First-principles data

According to mBJ, Al1 As2 In2 Sb1 in Imm2, orthorhombic ((010) biaxial strain, ε = +1.2%) has a calculated energy band gap of 0.74 eV.